First-principles data

Within LAK on r2SCAN geometries, an O atom (bonded to 1 In, 1 Ga and 2 Zn; 3.10 Å from the defect) at an O vacancy holding two H (charge 0; as two H on metals; the missing O was bonded to 1 In, 1 Ga and 2 Zn; nearest metals Ga at 1.9 Å, Zn at 2.1 Å, Zn at 3.1 Å, In at 3.3 Å and In at 3.4 Å) in amorphous InGaZnO4 quenched at 270 K/ps (remark: such values missed their lab check; a learned potential made the glass; includes a lasting rearrangement of the glass) is found to have a quadrupole coupling C_Q of ¹⁷O of 2.31 MHz.
An O atom (bonded to 2 In and 2 Zn; to 2 In and 1 Zn without the defect; 2.69 Å from the defect) at interstitial H (charge -1; as H on metal; nearest metals Zn at 1.7 Å, In at 1.9 Å, Zn at 2.5 Å, In at 2.9 Å and Zn at 3.2 Å) in amorphous In-Ga-Zn-O (In:Ga:Zn = 1:1:4) was studied in HSE06 on r2SCAN geometries (remark: such values missed their lab check; a learned potential made the glass; usually not the lowest form at this charge), where its quadrupole coupling C_Q of ¹⁷O equals -2.15 MHz.
Within HSE06 on r2SCAN geometries, an O atom (bonded to 3 In at 2.05 to 2.21 Å) in amorphous In-Ga-Zn-O (In:Ga:Zn = 2:3:1) (pristine structure from quench run 1) (remark: such values missed their lab check; a learned potential made the glass) is found to have a quadrupole coupling C_Q of ¹⁷O of 5.78 MHz.
Within LAK on r2SCAN geometries, an O atom (bonded to 2 In and 1 Ga at 1.91 to 2.15 Å) in non-crystalline In-Ga oxide of metal composition In:Ga = 3:1 (pristine structure from quench run 1) (remark: such values missed their lab check; a learned potential made the glass) is found to have a quadrupole coupling C_Q of ¹⁷O of -3.96 MHz.
Within HSE06 on r2SCAN geometries, an O atom (bonded to 2 In and 1 Ga; 2.88 Å from the defect) at an O vacancy holding two H (charge +2; as one H on metal and a hydroxyl; the missing O was bonded to 1 In and 2 Ga; nearest metals In at 2.0 Å, Ga at 2.2 Å, Ga at 2.2 Å, Ga at 3.2 Å and In at 3.3 Å) in non-crystalline In-Ga oxide of metal composition In:Ga = 1:1 (remark: such values missed their lab check; a learned potential made the glass; the structure isn't a minimum in HSE06) is found to have a quadrupole coupling C_Q of ¹⁷O of 3.70 MHz.
An O atom (bonded to 2 In and 2 Zn at 1.98 to 2.38 Å) in amorphous In-Ga-Zn oxide (In:Ga:Zn = 5:1:3) (defect-free, quenched sample 1) was studied in HSE06 on r2SCAN geometries (remark: such values missed their lab check; a learned potential made the glass), where its quadrupole coupling C_Q of ¹⁷O equals 5.63 MHz.
Within DFT (r2SCAN), an O atom (bonded to 3 In and 1 Zn at 1.91 to 2.33 Å) in amorphous In-Ga-Zn-O (In:Ga:Zn = 3:2:1) (pristine structure from quench run 2) (remark: such values missed their lab check; a learned potential made the glass) is found to have a quadrupole coupling C_Q of ¹⁷O of -1.95 MHz and a field-gradient asymmetry η of 0.76.
An O atom (bonded to 1 Ga and 2 Zn; 3.18 Å from the defect) at an O vacancy holding one H (charge +1; as H on metal; the missing O was bonded to 1 Ga and 3 Zn; nearest metals Zn at 1.5 Å, Zn at 2.1 Å, Zn at 2.1 Å, Ga at 2.4 Å and Zn at 3.4 Å) in non-crystalline Ga-Zn oxide of metal composition Ga:Zn = 1:5 was studied in DFT (r2SCAN) (remark: such values missed their lab check; a learned potential made the glass), where its quadrupole coupling C_Q of ¹⁷O equals 5.56 MHz and its field-gradient asymmetry η equals 0.36.
Within DFT (r2SCAN), an O atom (bonded to 1 In and 3 Zn; 3.29 Å from the defect) at an O vacancy holding one H (charge -1; as H on metal; the missing O was bonded to 1 In, 1 Ga and 2 Zn; nearest metals Zn at 2.1 Å, In at 2.3 Å, Zn at 2.3 Å, Ga at 2.5 Å and Ga at 3.4 Å) in amorphous In-Ga-Zn-O (In:Ga:Zn = 1:1:2) (remark: such values missed their lab check; a learned potential made the glass; metals trap two of the electrons, and in HSE06 such forms are almost never as stable as charge +1; includes a lasting rearrangement of the glass; the sign means little, as η is near 1) is found to have a quadrupole coupling C_Q of ¹⁷O of -3.62 MHz and a field-gradient asymmetry η of 0.92.
An O atom (bonded to 3 In and 1 Zn; 2.28 Å from the defect) at interstitial H (charge +1; as a hydroxyl; nearest metals Zn at 2.5 Å, In at 2.6 Å, In at 2.6 Å, Zn at 2.6 Å and Zn at 2.9 Å) in non-crystalline In-Zn oxide of metal composition In:Zn = 1:1 was studied in HSE06 on r2SCAN geometries (remark: such values missed their lab check; a learned potential made the glass; includes a lasting rearrangement of the glass), where its quadrupole coupling C_Q of ¹⁷O equals -1.94 MHz.
An O atom (bonded to 3 In; to 4 In without the defect; 2.74 Å from the defect) at an O vacancy (charge +2; the missing O was bonded to 3 In and 1 Zn; nearest metals In at 2.5 Å, In at 2.5 Å, In at 2.6 Å, Zn at 2.7 Å and In at 3.3 Å) in amorphous In-Ga-Zn-O (In:Ga:Zn = 10:1:1) was studied in DFT (r2SCAN) (remark: such values missed their lab check; a learned potential made the glass), where its quadrupole coupling C_Q of ¹⁷O equals 2.73 MHz and its field-gradient asymmetry η equals 0.18.
Within DFT (r2SCAN), an O atom (bonded to 1 In, 1 Ga and 1 Zn at 1.83 to 2.19 Å) in amorphous In-Ga-Zn-O (In:Ga:Zn = 1:3:2) (pristine structure from quench run 5) (remark: such values missed their lab check; a learned potential made the glass) is found to have a quadrupole coupling C_Q of ¹⁷O of 5.87 MHz and a field-gradient asymmetry η of 0.37.
An O atom (bonded to 1 In, 1 Ga and 2 Zn; 2.56 Å from the defect) at an O vacancy (charge +2; the missing O was bonded to 1 In, 2 Ga and 1 Zn; nearest metals Ga at 2.4 Å, Zn at 2.5 Å, In at 2.5 Å, Ga at 2.8 Å and Ga at 3.6 Å) in amorphous In-Ga-Zn-O (In:Ga:Zn = 1:2:1) was studied in LAK on r2SCAN geometries (remark: such values missed their lab check; a learned potential made the glass), where its quadrupole coupling C_Q of ¹⁷O equals 2.30 MHz.
An O atom (bonded to 2 In and 1 Zn; 2.99 Å from the defect) at an O vacancy holding one H (charge -1; as H on metal; the missing O was bonded to 1 In, 1 Ga and 2 Zn; nearest metals In at 1.4 Å, In at 2.1 Å, In at 2.1 Å, Zn at 3.0 Å and Ga at 3.4 Å) in amorphous In-Ga-Zn-O (In:Ga:Zn = 4:2:3) was studied in LAK on r2SCAN geometries (remark: such values missed their lab check; a learned potential made the glass; metals trap two of the electrons, and in HSE06 such forms are almost never as stable as charge +1), where its quadrupole coupling C_Q of ¹⁷O equals 5.83 MHz.
Within LAK on r2SCAN geometries, an O atom (neighbours Zn at 1.95 Å (which has 4 O), Zn at 1.97 Å (4 O), In at 2.03 Å (5 O); 2.95 Å from the defect) at an O vacancy holding one H (charge -1; as H on metal; the missing O was bonded to 1 In, 1 Ga and 1 Zn; nearest metals Ga at 1.6 Å, In at 2.2 Å, Zn at 2.9 Å, In at 3.3 Å and In at 3.5 Å) in amorphous In-Ga-Zn-O (In:Ga:Zn = 5:1:6) (remark: such values missed their lab check; a learned potential made the glass; it may ionize in a larger cell; metals trap two of the electrons, and in HSE06 such forms are almost never as stable as charge +1; the sign means little, as η is near 1) is found to have a quadrupole coupling C_Q of ¹⁷O of 4.29 MHz and a field-gradient asymmetry η of 0.91.
Within HSE06 on r2SCAN geometries, an O atom (bonded to 1 In, 1 Ga and 2 Zn at 1.90 to 2.11 Å) in amorphous In-Ga-Zn-O (In:Ga:Zn = 2:1:2) (pristine structure from quench run 1) (remark: such values missed their lab check; a learned potential made the glass) is found to have a quadrupole coupling C_Q of ¹⁷O of 1.51 MHz.
An O atom (bonded to 1 Ga and 2 Zn; 2.62 Å from the defect) at an O vacancy holding one H (charge -1; as H on metal; the missing O was bonded to 1 Ga and 3 Zn; nearest metals Zn at 1.4 Å, Zn at 1.4 Å, Zn at 1.6 Å, Zn at 3.4 Å and Zn at 3.4 Å) in amorphous In-Ga-Zn-O (In:Ga:Zn = 1:3:6) was studied in DFT (r2SCAN) (remark: such values missed their lab check; a learned potential made the glass; metals trap two of the electrons, and in HSE06 such forms are almost never as stable as charge +1), where its quadrupole coupling C_Q of ¹⁷O equals 4.83 MHz and its field-gradient asymmetry η equals 0.59.
An O atom (bonded to 4 In; 2.88 Å from the defect) at interstitial H (charge -1; as H on metal; nearest metals In at 1.9 Å, In at 2.1 Å, In at 2.9 Å, In at 3.0 Å and Zn at 3.4 Å) in amorphous In-Ga-Zn-O (In:Ga:Zn = 4:1:1) was studied in LAK on r2SCAN geometries (remark: such values missed their lab check; a learned potential made the glass; usually not the lowest form at this charge), where its quadrupole coupling C_Q of ¹⁷O equals -2.27 MHz.
An O atom (bonded to 3 Ga; 3.12 Å from the defect) at interstitial H (charge +1; as a hydroxyl; nearest metals Ga at 2.4 Å, Ga at 2.5 Å, Ga at 2.8 Å, Ga at 3.3 Å and Ga at 3.3 Å) in glassy Ga2O3 was studied in LAK on r2SCAN geometries (remark: such values missed their lab check; a learned potential made the glass; includes a lasting rearrangement of the glass), where its quadrupole coupling C_Q of ¹⁷O equals 5.04 MHz.
An O atom (bonded to 1 Ga and 2 Zn; 3.20 Å from the defect) at interstitial H (charge +1; as a hydroxyl; nearest metals Zn at 2.4 Å, Ga at 2.6 Å, Ga at 2.6 Å, Zn at 2.8 Å and Zn at 2.8 Å) in non-crystalline Ga-Zn oxide of metal composition Ga:Zn = 5:1 was studied in DFT (r2SCAN) (remark: such values missed their lab check; a learned potential made the glass), where its quadrupole coupling C_Q of ¹⁷O equals 5.23 MHz and its field-gradient asymmetry η equals 0.52.
Within LAK on r2SCAN geometries, an O atom (bonded to 2 In, 1 Ga and 1 Zn; 3.84 Å from the defect) at an O vacancy (charge +2; the missing O was bonded to 4 In; nearest metals In at 2.1 Å, In at 2.5 Å, In at 2.6 Å, In at 2.7 Å and Zn at 3.6 Å) in amorphous In-Ga-Zn-O (In:Ga:Zn = 2:1:1) (remark: such values missed their lab check; a learned potential made the glass) is found to have a quadrupole coupling C_Q of ¹⁷O of 2.28 MHz.
Within DFT (r2SCAN), an O atom (bonded to 2 In and 1 Zn; to 2 In and 2 Zn without the defect; 3.81 Å from the defect) at an O vacancy (charge +2; the missing O was bonded to 3 In and 1 Zn; nearest metals Zn at 1.9 Å, In at 2.3 Å, In at 2.6 Å, In at 2.7 Å and In at 3.2 Å) in non-crystalline In-Zn oxide of metal composition In:Zn = 2:1 (remark: such values missed their lab check; a learned potential made the glass) is found to have a quadrupole coupling C_Q of ¹⁷O of 3.75 MHz and a field-gradient asymmetry η of 0.52.
An O atom (bonded to 2 In and 1 Ga at 1.79 to 2.24 Å) in amorphous In-Ga-Zn-O (In:Ga:Zn = 2:2:1) (pristine structure from quench run 3) was studied in r2SCAN with semicore states (remark: such values missed their lab check; a learned potential made the glass), where its quadrupole coupling C_Q of ¹⁷O equals 5.09 MHz.
An O atom (bonded to 3 Ga; 3.36 Å from the defect) at interstitial H (charge +1; as a hydroxyl; nearest metals Ga at 2.3 Å, Ga at 2.6 Å, Ga at 2.6 Å, Ga at 2.7 Å and Ga at 2.9 Å) in non-crystalline In-Ga oxide of metal composition In:Ga = 1:5 was studied in DFT (r2SCAN) (remark: such values missed their lab check; a learned potential made the glass), where its quadrupole coupling C_Q of ¹⁷O equals 5.20 MHz and its field-gradient asymmetry η equals 0.61.